Task: estimate the r2SCAN+rVV10 result for K5OCl (space group C2/c).
Answer: formation energy per atom -1.1 eV/atom

Task: estimate the r2SCAN+rVV10 result for InGe2As (space group Pmm2, no. 25).
Answer: formation energy per atom -0.1 eV/atom

Q: What does r2SCAN+rVV10 give for Na3GaP2 (space group Ibam, no. 72)?
A: The formation energy per atom is -0.5 eV/atom.

Q: What does r2SCAN+rVV10 give for TiSeS (space group R3m, no. 160) (nonmagnetic calculation)?
A: The formation energy per atom is -1.4 eV/atom.

Q: What does r2SCAN give for TaNbN2 (space group P-6m2, no. 187)?
A: The formation energy per atom is -1.3 eV/atom.

Q: What does r2SCAN give for Na3Fe2CoAs3 (space group Pmmn)?
A: The formation energy per atom is -0.4 eV/atom.

Task: estimate the r2SCAN+U result for WOF2 (space group I4/m, no. 87).
Answer: formation energy per atom -2.4 eV/atom

Task: estimate the r2SCAN+rVV10 result for Sc2OsC2 (space group Pnma, no. 62).
Answer: formation energy per atom -0.6 eV/atom

Q: What does r2SCAN give for Mg2CoH6 (space group P42/mnm, no. 136)?
A: The formation energy per atom is -0.1 eV/atom.

Task: estimate the r2SCAN0 result for Rb3Ba2W2O8(AsO4) (space group P-1).
Answer: formation energy per atom -2.4 eV/atom

Task: estimate the r2SCAN result for NaBO2 (space group R-3c).
Answer: formation energy per atom -2.3 eV/atom
In experiments on NaBO2 (trigonal, R-3c), the formation enthalpy is -976 kJ/mol (298 K).

Q: What does r2SCAN give for CoTi6N4 (space group Cmcm, no. 63)?
A: The formation energy per atom is -1.6 eV/atom.

Task: estimate the r2SCAN+U+rVV10 result for AlMoF6 (space group P21/c, no. 14).
Answer: formation energy per atom -3.3 eV/atom

Task: estimate the r2SCAN+U result for Ag4Ni3O8 (space group C2/m, no. 12).
Answer: formation energy per atom -0.5 eV/atom

Q: What does PBEsol give for Sc2V11Ni3 (space group P4/mmm, no. 123)?
A: The formation energy per atom is -0.1 eV/atom.

Task: estimate the r2SCAN result for Sr4Ti4N7 (space group P-42m, no. 111).
Answer: formation energy per atom -1.5 eV/atom

Q: What does r2SCAN give for Sc2AlN (space group P63/mmc, no. 194)?
A: The formation energy per atom is -1.2 eV/atom.

Task: estimate the r2SCAN+rVV10 result for Li3CoTa2O8 (space group C2/m).
Answer: formation energy per atom -2.5 eV/atom

Task: estimate the r2SCAN+D4 result for W5Se4S6 (space group R3m, no. 160).
Answer: formation energy per atom -0.8 eV/atom

Q: What does r2SCAN+rVV10 give for KIrTe2 (space group R-3m, no. 166)?
A: The formation energy per atom is -0.6 eV/atom.

Task: estimate the r2SCAN result for Sm2B4O9 (space group P-1, no. 2).
Answer: formation energy per atom -3.1 eV/atom

Q: What does r2SCAN give for Hf3TiO8 (space group P-1)?
A: The formation energy per atom is -3.7 eV/atom.

Q: What does r2SCAN give for BaSr3Sc2Ta2O12 (space group Pn-3, no. 201)?
A: The formation energy per atom is -3.5 eV/atom.

Task: estimate the r2SCAN+D4 result for HgTe (space group P3221, no. 154).
Answer: formation energy per atom -0.2 eV/atom
When HgTe (F-43m) is measured, the formation enthalpy is -7.6 kcal/mol (298 K).